Relaxed structures from a DFT study of these cases:
- an N dangling bond (backed by three Ga) with S in place of the N near the interface of SiO2 on the polar faces of Al0.25Ga0.75N
- an N dangling bond (backed by three Ga) near the interface of SiO2 on the polar faces of Al0.25Ga0.75N

They can include metastable forms and reference structures, such as a clean host or a free molecule. Learned potentials proposed many of the starting structures, and made any amorphous part.

A periodic cell (Al20Ga59H5N74O73SSi33, charge +2), relaxed in r2SCAN:
265
Lattice="11.4786 0 0 -0.4415 11.4701 0 0.8757 -0.6175 24.9292" pbc="T T T"
S 4.189 2.608 0.342
N 2.277 8.831 0.406
N 8.52 7.203 0.482
N 4.643 10.999 0.529
N 5.436 7.947 0.627
N 9.397 4.165 0.672
N 3.336 5.773 0.674
N 0.179 6.415 0.669
N 1.798 0.311 0.813
N 7.274 1.904 0.817
N 0.984 3.367 0.797
N 6.316 5.013 0.772
N 7.776 10.332 0.83
N 10.361 1.112 0.906
N 10.707 9.528 0.866
Ga 1.913 7.056 1.249
Ga 10.312 7.686 1.247
Ga 4.091 9.261 1.2
Ga 6.786 0.087 1.331
Ga 3.667 0.586 1.285
Ga 2.624 4.141 1.347
Ga 11.132 4.696 1.347
Ga 8.115 5.467 1.32
Ga 7.231 8.534 1.312
Al 0.998 9.988 1.307
Al 0.579 1.617 1.436
Ga 9.05 2.389 1.419
Al 5.032 6.233 1.405
Ga 6.101 3.251 1.458
Al 9.47 10.843 1.452
N 3.717 0.842 3.203
N 2.832 3.983 3.239
N 1.985 7.002 3.224
N 10.288 7.703 3.211
N 7.167 8.484 3.246
N 4.111 9.22 3.191
N 1.103 9.961 3.199
N 6.773 0.096 3.27
N 0.633 1.629 3.289
N 8.985 2.408 3.342
N 5.921 3.22 3.334
N 11.187 4.679 3.272
N 8.061 5.454 3.261
N 5.02 6.233 3.274
N 9.446 10.791 3.312
Ga 1.939 0.311 3.881
Ga 10.331 1.115 3.943
Ga 4.138 2.642 3.887
Ga 1.04 3.411 3.93
Al 6.333 4.99 3.929
Al 3.278 5.748 3.892
Ga 0.176 6.473 3.89
Ga 8.53 7.235 3.923
Al 5.436 8 3.885
Al 2.391 8.748 3.888
Ga 10.779 9.49 3.882
Ga 7.662 10.28 3.926
Ga 4.583 11.015 3.909
Ga 7.221 1.87 3.963
Ga 9.413 4.204 3.953
N 1.95 0.335 5.805
N 4.126 2.645 5.816
N 1.015 3.44 5.847
N 6.336 4.969 5.804
N 3.241 5.742 5.778
N 0.199 6.447 5.842
N 5.424 8.029 5.777
N 2.417 8.731 5.797
N 10.784 9.509 5.813
N 10.33 1.112 5.861
N 7.196 1.842 5.881
N 9.457 4.213 5.876
N 8.533 7.25 5.855
N 7.628 10.312 5.867
N 4.604 11.009 5.856
Al 1.942 6.975 6.425
Al 6.772 0.089 6.489
Ga 3.708 0.843 6.475
Ga 0.629 1.619 6.481
Ga 8.99 2.395 6.47
Ga 5.903 3.185 6.49
Ga 2.798 3.95 6.453
Al 11.203 4.693 6.462
Ga 8.091 5.463 6.533
Ga 5.019 6.244 6.51
Ga 10.318 7.741 6.481
Ga 7.185 8.51 6.518
Al 4.149 9.255 6.461
Ga 1.068 10.025 6.467
Ga 9.44 10.778 6.464
N 11.202 4.664 8.336
N 1.946 6.957 8.312
N 6.771 0.108 8.375
N 3.686 0.89 8.417
N 0.665 1.575 8.411
N 8.987 2.382 8.377
N 5.873 3.225 8.431
N 2.828 3.914 8.377
N 10.294 7.769 8.415
N 4.19 9.235 8.364
N 1.082 10.093 8.42
N 9.451 10.765 8.388
N 8.049 5.443 8.471
N 5.071 6.245 8.49
N 7.147 8.483 8.468
Ga 2.393 8.753 8.932
Ga 10.322 1.1 8.989
Ga 7.218 1.907 9.038
Al 4.129 2.674 8.954
Ga 1.047 3.387 9.05
Ga 9.433 4.163 9.031
Ga 3.284 5.683 9.043
Ga 0.138 6.461 8.958
Ga 7.671 10.285 9.022
Ga 4.572 11.046 9.041
Al 1.974 0.369 9.06
Al 6.332 4.949 9.143
Ga 8.53 7.241 9.122
Ga 10.793 9.538 9.097
Al 5.433 8.009 9.163
N 4.099 2.728 10.784
N 10.314 1.118 10.885
N 9.448 4.103 10.936
N 0.17 6.487 10.874
N 2.373 8.682 10.861
N 7.708 10.292 10.934
N 2.01 0.391 11.003
N 7.266 1.916 10.982
N 1.008 3.305 10.988
N 3.215 5.719 11.02
N 4.546 11.026 11.019
N 6.33 4.931 11.097
N 8.55 7.245 11.056
N 5.356 8.077 11.147
N 10.843 9.581 11.087
Al 1.888 6.951 11.22
Ga 6.807 0.113 11.541
Ga 3.823 1.006 11.536
Ga 11.213 4.67 11.534
Al 0.564 1.534 11.575
Al 9.035 2.368 11.571
Ga 5.831 3.084 11.593
Ga 1.196 10.054 11.596
Ga 9.448 10.833 11.568
Ga 2.762 3.89 11.668
Ga 8.175 5.407 11.675
Ga 7.23 8.54 11.705
Al 3.957 9.336 11.664
Ga 4.989 6.212 11.811
Ga 10.345 7.74 11.758
O 5.071 1.971 13.038
O 2.69 9.76 13.105
O 11.72 0.927 13.184
H 2.812 3.789 13.187
O 6.944 -0.065 13.311
O 9.327 2.125 13.259
O 11.413 5.141 13.268
H 10.555 7.855 13.271
O 8.716 5.257 13.385
O 7.521 8.912 13.474
O 4.997 6.013 13.633
O 9.088 11.03 13.754
Si 10.308 1.071 13.976
Si 7.497 10.405 14.065
Si 10.107 5.234 14.198
O 3.292 7.694 14.593
Si 5.215 2.274 14.651
Si 3.014 9.275 14.676
O 6.402 3.406 14.765
O 4.396 10.043 14.932
Si 4.157 6.359 14.967
O 3.748 2.728 15.157
O 10.17 3.992 15.224
O 10.12 6.546 15.186
O 3.014 5.24 15.284
O 10.648 1.452 15.507
O 5.616 1.022 15.577
O 6.913 10.473 15.589
O 1.173 3.239 15.696
Si 2.704 3.751 15.843
O 1.882 9.534 15.801
O 7.775 5.578 15.903
Si 5.367 10.923 15.876
Si 11.086 2.951 16.018
Si 7.138 4.064 16.065
O 5.067 6.605 16.331
Si 8.964 6.661 16.292
O 8.631 8.257 16.515
O 10.915 9.64 16.644
O 8.144 2.996 16.75
O 5.933 4.277 17.138
Si 0.966 9.38 17.139
Si 9.466 9.381 17.344
O 2.984 3.765 17.422
O 4.841 10.605 17.372
O 10.641 3.067 17.584
O 8.624 10.743 17.632
Si 5.612 5.778 17.653
O 9.486 6.19 17.758
O 1.092 7.928 17.897
Si 9.086 2.965 18.079
O 1.435 10.519 18.221
O 6.936 6.284 18.501
O 4.41 5.653 18.724
Si 3.155 4.629 18.752
O 9.861 8.89 18.848
Si 5.372 -0.412 18.918
O 8.916 1.59 18.893
Si 8.444 5.776 18.927
Si 8.48 0.049 18.951
O 1.858 5.562 18.998
O 6.901 -0.026 19.143
O 8.591 4.164 19.073
O 4.495 0.936 19.206
Si 1.4 7.085 19.265
Si 1.644 -0.351 19.714
O 2.014 1.221 19.848
O 3.415 3.472 19.857
O 4.463 9.795 19.854
O 2.594 7.871 20.035
Si 3.485 1.881 20.057
Si 9.929 9.834 20.171
O 11.165 10.866 20.166
O 8.92 6.468 20.318
O 11.595 6.908 20.26
O 8.629 10.769 20.272
Si 3.241 9.174 20.719
O 2.138 10.36 20.808
Si 10.209 7.138 21.033
O 10.033 8.722 21.326
O 4.029 1.827 21.611
O 6.012 -0.045 22.013
O 3.596 8.778 22.283
Si 4.894 0.921 22.553
O 10.187 6.5 22.579
O 6.146 8.655 23.042
O 1.675 7.125 23.125
O 5.498 4.122 23.263
O 8.899 4.191 23.3
O 11.576 4.156 23.263
O 10.114 1.907 23.398
O 2.859 4.551 23.354
O 7.448 6.271 23.375
O 4.761 6.555 23.428
Ga 6.032 10.387 23.447
O 3.974 -0.01 23.496
O 1.492 0.82 23.479
Si 2.625 8.329 23.514
O 8.202 -0.534 23.579
Ga 1.276 5.448 23.649
O 8.679 8.341 23.556
O 10.323 10.336 23.592
Si 9.054 6.795 23.677
O 1.648 9.645 23.669
O 5.741 1.712 23.831
Si 10.251 3.451 23.789
Ga 7.192 4.367 23.767
Si 4.291 5.038 23.8
Si 6.16 7.291 23.788
Ga 11.212 0.587 23.855
Si 2.489 -0.301 23.986
Si 8.857 9.868 23.995
H 8.189 1.256 24.722
H 1.867 2.737 24.7
H 11.548 9.014 24.775

A periodic cell (Al20Ga59H5N74O73SSi33, charge +3, net moment 1 μB), relaxed in r2SCAN:
265
Lattice="11.4786 0 0 -0.4415 11.4701 0 0.8757 -0.6175 24.9292" pbc="T T T"
S 4.193 2.605 0.34
N 2.28 8.828 0.402
N 8.524 7.201 0.478
N 4.647 10.996 0.525
N 5.44 7.945 0.623
N 9.402 4.163 0.671
N 3.34 5.77 0.671
N 0.184 6.412 0.669
N 1.802 0.308 0.811
N 7.279 1.9 0.815
N 0.987 3.363 0.797
N 6.32 5.01 0.77
N 7.781 10.328 0.826
N 10.365 1.109 0.906
N 10.711 9.525 0.865
Ga 1.919 7.053 1.246
Ga 10.317 7.684 1.243
Ga 4.095 9.259 1.194
Ga 6.79 0.084 1.327
Ga 3.671 0.583 1.281
Ga 2.629 4.137 1.342
Ga 11.137 4.693 1.346
Ga 8.12 5.464 1.317
Ga 7.235 8.531 1.308
Al 1.002 9.985 1.305
Al 0.583 1.614 1.434
Ga 9.055 2.387 1.417
Al 5.036 6.231 1.401
Ga 6.106 3.247 1.454
Al 9.473 10.84 1.45
N 3.721 0.838 3.201
N 2.837 3.979 3.237
N 1.989 6.999 3.223
N 10.293 7.7 3.21
N 7.172 8.481 3.244
N 4.115 9.216 3.188
N 1.107 9.957 3.199
N 6.779 0.092 3.269
N 0.637 1.624 3.289
N 8.99 2.404 3.342
N 5.926 3.216 3.331
N 11.192 4.676 3.273
N 8.066 5.451 3.26
N 5.025 6.23 3.271
N 9.45 10.787 3.312
Ga 1.943 0.307 3.875
Ga 10.335 1.111 3.939
Ga 4.142 2.638 3.879
Ga 1.045 3.407 3.925
Ga 9.418 4.2 3.948
Al 6.337 4.986 3.922
Al 3.283 5.744 3.886
Ga 0.182 6.47 3.885
Ga 8.535 7.232 3.917
Al 5.441 7.997 3.877
Al 2.395 8.745 3.883
Ga 10.783 9.486 3.878
Ga 7.667 10.276 3.922
Ga 4.588 11.011 3.902
Ga 7.225 1.866 3.957
N 1.954 0.33 5.804
N 4.13 2.64 5.812
N 1.02 3.435 5.845
N 6.34 4.965 5.8
N 3.246 5.739 5.776
N 0.204 6.444 5.845
N 5.43 8.026 5.773
N 2.422 8.728 5.798
N 10.787 9.504 5.815
N 10.335 1.106 5.861
N 7.202 1.837 5.879
N 9.462 4.208 5.876
N 8.539 7.246 5.855
N 7.635 10.309 5.868
N 4.609 11.006 5.854
Ga 2.804 3.945 6.441
Al 1.948 6.972 6.417
Al 6.777 0.085 6.481
Ga 3.713 0.839 6.465
Ga 0.634 1.613 6.472
Ga 8.995 2.389 6.462
Ga 5.907 3.179 6.478
Al 11.208 4.688 6.452
Ga 8.094 5.459 6.52
Ga 5.024 6.242 6.497
Ga 10.322 7.737 6.475
Ga 7.189 8.507 6.509
Al 4.155 9.252 6.452
Ga 1.072 10.021 6.46
Ga 9.446 10.774 6.462
N 11.209 4.659 8.333
N 1.954 6.954 8.314
N 6.778 0.104 8.373
N 3.688 0.883 8.414
N 0.668 1.569 8.409
N 8.993 2.375 8.375
N 5.877 3.217 8.425
N 2.835 3.909 8.369
N 10.298 7.762 8.422
N 4.199 9.231 8.36
N 1.083 10.087 8.422
N 9.459 10.759 8.397
N 8.05 5.438 8.466
N 5.077 6.244 8.483
N 7.154 8.48 8.467
Al 4.133 2.667 8.943
Ga 0.149 6.455 8.938
Ga 2.403 8.755 8.918
Ga 10.329 1.097 8.985
Ga 7.223 1.903 9.028
Ga 1.059 3.379 9.03
Ga 9.434 4.159 9.006
Ga 3.296 5.676 9.027
Ga 7.675 10.281 9.015
Ga 4.577 11.043 9.027
Al 1.976 0.363 9.053
Al 6.329 4.942 9.123
Ga 8.528 7.235 9.107
Ga 10.799 9.53 9.092
Al 5.442 8.006 9.155
N 4.101 2.72 10.776
N 10.321 1.116 10.892
N 9.45 4.107 10.918
N 0.191 6.475 10.873
N 2.387 8.685 10.85
N 7.714 10.288 10.934
N 2.008 0.383 11.002
N 7.275 1.913 10.981
N 1.019 3.301 10.976
N 3.231 5.715 11.011
N 4.551 11.025 11.011
N 6.321 4.921 11.082
N 8.537 7.229 11.061
N 10.85 9.566 11.13
Al 1.914 6.954 11.187
N 5.37 8.078 11.154
Ga 6.808 0.11 11.527
Ga 3.82 0.998 11.519
Ga 11.225 4.659 11.475
Al 0.575 1.535 11.574
Al 9.041 2.374 11.556
Ga 5.831 3.074 11.58
Ga 8.153 5.388 11.627
Ga 1.216 10.048 11.603
Ga 9.448 10.834 11.558
Ga 2.774 3.888 11.656
Ga 10.349 7.719 11.733
Ga 7.237 8.547 11.712
Al 3.97 9.336 11.653
Ga 4.995 6.212 11.804
O 5.076 1.972 13.035
O 2.689 9.759 13.098
O 11.736 0.974 13.201
H 2.804 3.802 13.177
O 11.346 5.104 13.246
O 6.937 -0.084 13.299
O 9.369 2.223 13.26
O 8.627 5.188 13.38
O 7.623 8.93 13.48
O 5.019 6.037 13.633
O 9.087 11.101 13.778
Si 10.32 1.134 13.974
Si 10.027 5.11 14.119
Si 7.515 10.43 14.069
H 10.079 7.435 14.512
Si 5.2 2.268 14.646
O 3.293 7.701 14.601
Si 3.013 9.282 14.669
O 6.381 3.41 14.78
O 4.392 10.053 14.924
Si 4.167 6.37 14.961
O 3.731 2.721 15.15
O 10.007 6.629 15.07
O 3.026 5.248 15.271
O 10.181 4.148 15.372
O 10.631 1.547 15.505
O 5.619 1.027 15.576
O 6.911 10.475 15.586
O 1.169 3.297 15.725
Si 2.72 3.767 15.849
O 1.865 9.537 15.781
O 7.754 5.582 15.858
Si 5.362 10.926 15.875
Si 11.097 3.006 16.073
Si 7.113 4.052 16.078
O 5.073 6.607 16.334
Si 8.837 6.689 16.332
O 8.614 8.289 16.486
O 10.903 9.614 16.612
O 8.16 3.022 16.75
Si 0.965 9.387 17.13
O 5.944 4.291 17.169
Si 9.462 9.415 17.346
O 3.031 3.783 17.419
O 4.83 10.604 17.367
O 10.645 3.081 17.632
O 8.628 10.775 17.623
Si 5.604 5.795 17.667
O 9.484 6.188 17.713
O 1.084 7.934 17.883
Si 9.082 2.974 18.1
O 1.413 10.537 18.198
O 6.963 6.322 18.457
Si 3.165 4.636 18.761
O 4.424 5.665 18.753
O 9.841 8.897 18.835
Si 5.358 -0.406 18.913
O 8.896 1.603 18.906
Si 8.453 5.791 18.929
Si 8.466 0.059 18.957
O 1.862 5.57 18.966
O 6.89 -0.023 19.125
O 8.585 4.186 19.075
O 4.487 0.947 19.19
Si 1.407 7.09 19.255
Si 1.634 -0.342 19.702
O 2.011 1.226 19.841
O 4.452 9.805 19.85
O 3.405 3.477 19.861
O 2.604 7.871 20.014
Si 3.482 1.884 20.06
O 11.146 10.884 20.13
O 11.6 6.91 20.243
Si 9.922 9.842 20.167
O 8.938 6.498 20.293
O 8.613 10.764 20.265
Si 3.235 9.175 20.717
O 2.115 10.347 20.788
Si 10.228 7.146 21.038
O 10.053 8.731 21.315
O 4.032 1.823 21.605
O 6.015 -0.046 22.007
O 3.59 8.777 22.273
Si 4.898 0.918 22.553
O 10.187 6.499 22.568
O 6.148 8.653 23.036
O 1.675 7.121 23.118
O 5.504 4.122 23.258
O 8.905 4.198 23.298
O 11.578 4.159 23.259
O 2.865 4.547 23.349
O 10.117 1.908 23.395
O 7.451 6.271 23.369
O 4.762 6.555 23.424
Ga 6.037 10.386 23.444
O 3.975 -0.015 23.488
O 1.495 0.818 23.477
Si 2.625 8.325 23.512
O 8.69 8.34 23.545
O 8.206 -0.537 23.573
O 10.327 10.337 23.585
Ga 1.285 5.444 23.651
Si 9.055 6.791 23.675
O 1.65 9.642 23.665
O 5.742 1.71 23.827
Si 10.256 3.451 23.788
Ga 7.198 4.365 23.767
Si 4.296 5.036 23.796
Si 6.162 7.29 23.784
Ga 11.215 0.588 23.856
Si 2.491 -0.303 23.985
Si 8.862 9.866 23.991
H 8.195 1.253 24.72
H 1.87 2.732 24.7
H 11.552 9.012 24.774

A periodic cell (Al20Ga59H5N74O73SSi33, charge +4), relaxed in r2SCAN:
265
Lattice="11.4786 0 0 -0.4415 11.4701 0 0.8757 -0.6175 24.9292" pbc="T T T"
S 4.196 2.602 0.349
N 2.284 8.823 0.417
N 8.527 7.194 0.487
N 4.648 10.993 0.537
N 5.442 7.941 0.635
N 9.405 4.158 0.692
N 3.341 5.768 0.687
N 0.186 6.408 0.683
N 1.806 0.306 0.826
N 7.28 1.896 0.831
N 0.99 3.36 0.812
N 6.321 5.007 0.785
N 7.781 10.322 0.841
N 10.367 1.105 0.923
N 10.713 9.519 0.88
Ga 10.317 7.678 1.245
Ga 4.097 9.255 1.197
Ga 6.791 0.078 1.329
Ga 3.674 0.58 1.284
Ga 2.633 4.133 1.347
Ga 8.121 5.46 1.321
Ga 1.921 7.05 1.25
Ga 7.237 8.524 1.308
Al 1.006 9.981 1.307
Al 0.586 1.61 1.44
Ga 9.057 2.381 1.424
Ga 11.14 4.69 1.353
Al 5.038 6.228 1.409
Ga 6.106 3.244 1.461
Al 9.475 10.835 1.455
N 3.723 0.836 3.213
N 1.99 6.996 3.239
N 10.294 7.697 3.223
N 4.117 9.213 3.202
N 1.109 9.954 3.211
N 6.78 0.088 3.281
N 0.64 1.622 3.303
N 5.927 3.212 3.345
N 2.838 3.977 3.25
N 11.194 4.674 3.289
N 8.068 5.448 3.275
N 5.026 6.226 3.286
N 7.174 8.476 3.256
N 9.452 10.783 3.325
N 8.991 2.401 3.359
Ga 1.947 0.303 3.877
Ga 10.337 1.108 3.94
Ga 4.143 2.635 3.882
Ga 1.049 3.405 3.929
Al 6.339 4.983 3.926
Al 3.283 5.741 3.891
Ga 0.185 6.468 3.885
Ga 8.536 7.229 3.919
Al 5.442 7.994 3.881
Al 2.397 8.741 3.888
Ga 10.787 9.483 3.877
Ga 7.668 10.271 3.92
Ga 4.588 11.007 3.903
Ga 7.225 1.861 3.96
Ga 9.42 4.198 3.95
N 1.954 0.33 5.816
N 4.13 2.64 5.825
N 6.34 4.963 5.814
N 3.245 5.738 5.791
N 5.429 8.024 5.787
N 2.42 8.727 5.813
N 10.788 9.505 5.825
N 10.335 1.105 5.874
N 7.202 1.835 5.892
N 1.021 3.434 5.86
N 9.463 4.207 5.891
N 0.203 6.445 5.859
N 8.539 7.245 5.869
N 7.635 10.305 5.878
N 4.608 11.004 5.866
Ga 2.807 3.944 6.443
Al 1.947 6.972 6.422
Al 6.775 0.081 6.482
Ga 3.715 0.838 6.468
Ga 0.635 1.613 6.473
Ga 8.992 2.388 6.462
Ga 5.906 3.176 6.479
Al 11.21 4.69 6.455
Ga 8.095 5.457 6.519
Ga 5.024 6.241 6.499
Ga 10.323 7.737 6.472
Ga 7.188 8.505 6.509
Al 4.153 9.252 6.458
Ga 1.073 10.021 6.463
Ga 9.444 10.771 6.458
N 11.207 4.667 8.35
N 1.946 6.956 8.332
N 6.777 0.1 8.383
N 3.689 0.887 8.425
N 0.666 1.573 8.419
N 8.991 2.378 8.384
N 5.876 3.218 8.436
N 2.83 3.913 8.385
N 10.296 7.774 8.432
N 4.194 9.231 8.373
N 1.082 10.092 8.432
N 9.455 10.762 8.401
N 8.052 5.441 8.476
N 5.074 6.242 8.497
N 7.15 8.48 8.48
Al 4.135 2.665 8.948
Ga 0.147 6.461 8.947
Ga 2.398 8.759 8.935
Ga 10.33 1.095 8.989
Ga 7.221 1.901 9.029
Ga 1.057 3.378 9.031
Ga 9.435 4.16 9.018
Ga 3.292 5.681 9.033
Ga 7.679 10.283 9.025
Ga 4.573 11.041 9.035
Al 1.979 0.366 9.061
Al 6.33 4.942 9.131
Ga 8.532 7.237 9.107
Ga 10.805 9.542 9.102
Al 5.432 8.004 9.164
N 4.083 2.739 10.792
N 10.309 1.117 10.891
N 9.455 4.1 10.936
N 0.153 6.512 10.888
N 2.372 8.692 10.869
N 7.711 10.292 10.943
N 2.008 0.402 11.01
N 7.263 1.915 10.979
N 0.99 3.311 10.987
N 3.21 5.722 11.026
N 4.542 11.028 11.02
N 6.327 4.925 11.096
N 8.536 7.252 11.062
N 10.845 9.597 11.129
Al 1.89 6.968 11.221
N 5.353 8.078 11.159
Ga 6.791 0.115 11.538
Ga 3.818 1.005 11.547
Ga 11.211 4.679 11.527
Al 0.56 1.531 11.584
Al 9.021 2.364 11.586
Ga 5.83 3.083 11.6
Ga 2.76 3.904 11.635
Ga 1.215 10.073 11.638
Ga 9.433 10.841 11.617
Ga 8.145 5.414 11.665
Ga 10.328 7.753 11.728
Ga 7.207 8.553 11.722
Al 3.952 9.346 11.678
Ga 4.983 6.222 11.821
O 5.076 1.958 13.022
O 2.663 9.8 13.101
O 11.712 0.918 13.187
H 2.704 3.803 13.178
O 6.945 -0.061 13.303
O 9.338 2.144 13.268
O 11.416 5.143 13.26
H 10.416 7.874 13.283
O 8.737 5.216 13.358
O 7.521 8.93 13.484
O 4.999 5.99 13.63
O 9.08 11.045 13.761
Si 10.31 1.085 13.994
Si 7.486 10.424 14.092
Si 10.122 5.228 14.205
O 3.309 7.713 14.512
Si 5.208 2.286 14.64
O 6.406 3.407 14.735
Si 3.006 9.289 14.67
O 4.389 10.062 14.903
Si 4.143 6.374 14.953
O 3.729 2.776 15.082
O 10.105 6.577 15.133
O 10.19 4.017 15.247
O 2.98 5.268 15.247
O 10.652 1.473 15.516
O 5.576 1.039 15.577
O 6.886 10.503 15.6
O 1.175 3.255 15.709
Si 2.703 3.78 15.837
O 7.777 5.595 15.824
O 1.885 9.515 15.798
Si 5.33 10.938 15.888
Si 7.136 4.08 16.037
Si 11.097 2.96 16.051
O 5.037 6.625 16.317
Si 8.94 6.69 16.266
O 8.632 8.284 16.473
O 10.924 9.636 16.626
O 8.151 3.026 16.721
O 5.93 4.309 17.095
Si 0.969 9.376 17.147
Si 9.474 9.398 17.331
O 3.035 3.788 17.397
O 4.785 10.605 17.366
O 10.63 3.084 17.6
Si 5.601 5.8 17.641
O 8.64 10.764 17.603
O 9.476 6.193 17.711
O 1.092 7.921 17.892
Si 9.064 2.978 18.076
O 1.439 10.52 18.215
O 6.944 6.315 18.445
O 4.422 5.657 18.727
Si 3.165 4.631 18.753
O 9.848 8.89 18.829
Si 5.355 -0.421 18.919
Si 8.473 0.049 18.929
O 8.883 1.599 18.871
Si 8.441 5.795 18.904
O 1.861 5.557 18.974
O 6.895 -0.052 19.091
O 8.566 4.184 19.051
O 4.498 0.935 19.213
Si 1.402 7.079 19.264
Si 1.643 -0.356 19.714
O 2.015 1.215 19.849
O 3.411 3.465 19.842
O 4.459 9.786 19.855
O 2.598 7.858 20.032
Si 3.483 1.875 20.066
O 11.158 10.862 20.145
O 11.592 6.903 20.249
Si 9.921 9.834 20.159
O 8.622 10.773 20.248
O 8.922 6.485 20.286
Si 3.238 9.163 20.722
O 2.129 10.345 20.806
Si 10.209 7.139 21.025
O 10.026 8.723 21.313
O 4.027 1.831 21.617
O 6.015 -0.04 22.011
O 3.595 8.77 22.285
Si 4.896 0.923 22.558
O 10.18 6.491 22.563
O 6.148 8.651 23.049
O 1.672 7.12 23.138
O 5.502 4.116 23.276
O 11.583 4.147 23.282
O 8.91 4.204 23.325
O 10.107 1.901 23.422
O 2.863 4.541 23.369
O 7.448 6.264 23.38
O 4.761 6.552 23.439
Ga 6.039 10.385 23.439
O 3.979 -0.012 23.501
O 1.495 0.818 23.499
Si 2.628 8.322 23.518
O 8.208 -0.541 23.592
O 8.687 8.33 23.566
O 10.331 10.326 23.61
Ga 1.284 5.44 23.654
Si 9.057 6.78 23.674
O 1.656 9.639 23.686
O 5.745 1.708 23.839
Si 10.257 3.445 23.804
Ga 7.196 4.361 23.773
Si 4.296 5.033 23.807
Si 6.163 7.286 23.791
Ga 11.214 0.581 23.861
Si 2.495 -0.304 23.994
Si 8.862 9.857 24.002
H 8.199 1.25 24.736
H 1.87 2.728 24.714
H 11.554 9.007 24.789
